DFT results

Compound	System	Method	Remark	Result
WSi<sub>2</sub> film grown by thermal ALD from sequential W(CO)<sub>6</sub> and SiH<sub>4</sub> exposures, in that order, on Si-terminated tetragonal-phase WSi<sub>2</sub>(112)	doses: 10 Pa for 2 s then 100 Pa for 10 s, with 5 s purges	a mean-field microkinetic model on optB88-vdW//rev-vdW-DF2 (worse than guessing on published processes)	this model missed its lab check; growth from the precursor alone may be false; the model has no sink for the precursor's carbon, so any that stays limits growth; saturation is unsure, as dense layers rebuild the surface; unlimited, CVD-like growth from an endless supply of gas, with solid SiC favoured	net areal density of Si atoms added per cycle at 300 °C 7.2 atoms/nm²; net areal density of W atoms added per cycle at 300 °C 3.6 atoms/nm²
thermal ALD of TiSi2 on Si-terminated C49-TiSi2(021) (axes a < c < b) from TiBr4, then Si2H6	doses: 10 Pa for 2 s then 100 Pa for 10 s, with 5 s purges	a mean-field microkinetic model on r²SCAN+rVV10//rev-vdW-DF2 (worse than guessing on published processes)	this model missed its lab check; some by-products' volatility is assumed; self-limited growth	net areal density of Si atoms added per cycle at 400 °C 1.6 atoms/nm²; net areal density of Ti atoms added per cycle at 400 °C 0.83 atoms/nm²